First-principles data

Calculations on hexagonal Tb2Ni6Al9Sn (space group P6/mmm, hexagonal) with r2SCAN (remark: 4f moments left out) yield a net magnetic moment μ of 0.00 Bohr magnetons per atom. Calculations on 2H-CuGaO2 with r²SCAN+U yield a net magnetic moment μ of 0.00 Bohr magnetons per atom.